Computed values

LAK on r²SCAN geometries predicts that an In atom (neighbours O at 2.07, 2.08, 2.13, 2.15 and 2.15 Å; nearest metal Ga at 2.93 Å; 3.0 Å from the defect) at an O vacancy (charge +2; the missing O was bonded to 2 In and 2 Ga; nearest metals Ga at 2.0 Å, In at 2.4 Å, In at 3.0 Å, Ga at 3.1 Å and In at 3.3 Å) in amorphous indium-gallium oxide (1:5 In:Ga) (remark: such values missed their lab check, which had only other elements; a learned potential made the glass; includes a lasting rearrangement of the glass) has a ¹¹⁵In nuclear quadrupole coupling constant (C_Q) of 366 MHz and a η (EFG) of 0.18.
LAK on r²SCAN geometries gives an In atom (bonded to 6 O; 3.76 Å from the defect) at an O vacancy holding one H (charge +1; as H on metal; the missing O was bonded to 1 In, 1 Ga and 1 Zn; nearest metals Ga at 1.8 Å, Zn at 2.0 Å, In at 2.5 Å, Zn at 3.3 Å and In at 3.8 Å) in non-crystalline In–Ga–Zn oxide with [In]:[Ga]:[Zn] = 5:1:6 (remark: such values missed their lab check, which had only other elements; a learned potential made the glass; the sign means little, as η is near 1) a ¹¹⁵In nuclear quadrupole coupling constant (C_Q) of 180 MHz.
r²SCAN with semicore states predicts that an In atom (bonded to 5 O at 2.06 to 2.23 Å) in amorphous In2O3 (pristine, quenched model 3) (remark: such values missed their lab check, which had only other elements; a learned potential made the glass) has a ¹¹⁵In nuclear quadrupole coupling constant (C_Q) of 353 MHz.
r²SCAN gives an In atom (with a share of the trapped electrons; neighbours O at 2.13, 2.31, 2.35 and 2.35 Å; nearest metal Zn at 2.99 Å; 1.78 Å from the defect) at an O vacancy (charge 0; the missing O was bonded to 3 In and 1 Zn; nearest metals In at 1.8 Å, Zn at 1.8 Å, In at 2.5 Å, In at 3.1 Å and Zn at 3.6 Å) in non-crystalline In–Ga–Zn oxide with [In]:[Ga]:[Zn] = 4:2:3 (remark: such values missed their lab check, which had only other elements; a learned potential made the glass; the sign means little, as η is near 1) a ¹¹⁵In nuclear quadrupole coupling constant (C_Q) of -269 MHz and a η (EFG) of 0.90.
r²SCAN gives an In atom (bonded to 6 O; 3.72 Å from the defect) at an O vacancy holding one H (charge +1; as H on metal; the missing O was bonded to 3 In; nearest metals In at 2.0 Å, In at 2.3 Å, In at 2.5 Å, Zn at 3.6 Å and In at 3.7 Å) in non-crystalline In–Ga–Zn oxide with [In]:[Ga]:[Zn] = 3:1:2 (remark: such values missed their lab check, which had only other elements; a learned potential made the glass) a ¹¹⁵In nuclear quadrupole coupling constant (C_Q) of -234 MHz and a η (EFG) of 0.34.
LAK on r²SCAN geometries gives an In atom (bonded to 5 O; 3.40 Å from the defect) at interstitial H (charge +1; as a hydroxyl; nearest metals In at 2.6 Å, Zn at 2.6 Å, In at 2.7 Å, In at 2.8 Å and Ga at 3.2 Å) in amorphous In-Ga-Zn oxide (In:Ga:Zn = 4:1:1) (remark: such values missed their lab check, which had only other elements; a learned potential made the glass; the sign means little, as η is near 1) a ¹¹⁵In nuclear quadrupole coupling constant (C_Q) of -152 MHz.
HSE06 on r²SCAN geometries gives an In atom (bonded to 6 O; 3.62 Å from the defect) at an O vacancy (charge +2; the missing O was bonded to 2 Ga and 1 Zn; nearest metals Ga at 2.3 Å, Zn at 2.4 Å, Ga at 2.4 Å, Ga at 3.1 Å and In at 3.5 Å) in amorphous InGaZnO4 (remark: such values missed their lab check, which had only other elements; a learned potential made the glass) a ¹¹⁵In nuclear quadrupole coupling constant (C_Q) of 191 MHz.
r²SCAN gives an In atom (bonded to 5 O; 3.95 Å from the defect) at an O vacancy (charge 0; the missing O was bonded to 3 In; nearest metals In at 1.7 Å, In at 2.0 Å, In at 2.1 Å, In at 3.7 Å and In at 3.7 Å) in amorphous indium-gallium oxide (3:1 In:Ga) (remark: such values missed their lab check, which had only other elements; a learned potential made the glass; the structure isn't a minimum in HSE06; it may ionize in a larger cell) a ¹¹⁵In nuclear quadrupole coupling constant (C_Q) of 180 MHz and a η (EFG) of 0.82.
r²SCAN predicts that an In atom (bonded to 5 O and 1 H; to 5 O without the defect; 2.06 Å from the defect) at an O vacancy holding two H (charge 0; as two H on metals; the missing O was bonded to 3 In; nearest metals In at 2.0 Å, In at 2.1 Å, In at 2.3 Å, In at 2.8 Å and In at 3.3 Å) in amorphous indium-zinc oxide (5:1 In:Zn) (remark: such values missed their lab check, which had only other elements; a learned potential made the glass) has a ¹¹⁵In nuclear quadrupole coupling constant (C_Q) of 66 MHz and a η (EFG) of 0.22.
LAK on r²SCAN geometries gives an In atom (bonded to 6 O at 2.05 to 2.45 Å) in non-crystalline In–Ga–Zn oxide with [In]:[Ga]:[Zn] = 3:1:1 (pristine, quenched model 2) (remark: such values missed their lab check, which had only other elements; a learned potential made the glass) a ¹¹⁵In nuclear quadrupole coupling constant (C_Q) of 268 MHz.
r²SCAN predicts that an In atom (bonded to 5 O at 2.05 to 2.19 Å) in amorphous In-Ga-Zn oxide (In:Ga:Zn = 1:3:6) (defect-free, quenched sample 3) (remark: such values missed their lab check, which had only other elements; a learned potential made the glass) has a ¹¹⁵In nuclear quadrupole coupling constant (C_Q) of -137 MHz and a η (EFG) of 0.88.
r²SCAN predicts that an In atom (bonded to 5 O and 1 H; to 6 O without the defect; 2.07 Å from the defect) at interstitial H (charge -1; as H on metal; nearest metals Zn at 1.7 Å, Zn at 1.8 Å, In at 2.1 Å, In at 3.1 Å and In at 3.3 Å) in amorphous In-Ga-Zn oxide (In:Ga:Zn = 2:1:1) (remark: such values missed their lab check, which had only other elements; a learned potential made the glass; usually not the lowest form at this charge) has a ¹¹⁵In nuclear quadrupole coupling constant (C_Q) of -169 MHz and a η (EFG) of 0.84.
HSE06 on r²SCAN geometries gives an In atom (bonded to 6 O; 2.77 Å from the defect) at interstitial H (charge -1; as a hydroxyl; nearest metals Zn at 2.4 Å, Zn at 2.5 Å, Zn at 2.6 Å, In at 2.8 Å and Zn at 3.1 Å) in non-crystalline In–Ga–Zn oxide with [In]:[Ga]:[Zn] = 1:1:2 (remark: such values missed their lab check, which had only other elements; a learned potential made the glass; it may ionize in a larger cell; metals trap two of the electrons, and in HSE06 such forms are almost never as stable as charge +1) a ¹¹⁵In nuclear quadrupole coupling constant (C_Q) of 332 MHz.
LAK on r²SCAN geometries predicts that an In atom (bonded to 6 O; 3.55 Å from the defect) at interstitial H (charge -1; as H on metal; nearest metals In at 1.8 Å, In at 1.8 Å, In at 3.2 Å, In at 3.3 Å and In at 3.5 Å) in non-crystalline In–Ga–Zn oxide with [In]:[Ga]:[Zn] = 10:1:1 (remark: such values missed their lab check, which had only other elements; a learned potential made the glass; usually not the lowest form at this charge; includes a lasting rearrangement of the glass) has a ¹¹⁵In nuclear quadrupole coupling constant (C_Q) of 127 MHz.
HSE06 on r²SCAN geometries gives an In atom (bonded to 6 O and 1 H; to 6 O without the defect; 2.02 Å from the defect) at interstitial H (charge -1; as H on metal; nearest metals In at 1.8 Å, In at 2.0 Å, Ga at 2.8 Å, In at 3.1 Å and Zn at 3.2 Å) in non-crystalline In–Ga–Zn oxide with [In]:[Ga]:[Zn] = 2:2:1 (remark: such values missed their lab check, which had only other elements; a learned potential made the glass; usually not the lowest form at this charge) a ¹¹⁵In nuclear quadrupole coupling constant (C_Q) of 163 MHz.
LAK on r²SCAN geometries gives an In atom (bonded to 4 O at 2.02 to 2.09 Å) in amorphous indium-gallium oxide (1:1 In:Ga) (pristine, quenched model 1) (remark: such values missed their lab check, which had only other elements; a learned potential made the glass) a ¹¹⁵In nuclear quadrupole coupling constant (C_Q) of 253 MHz.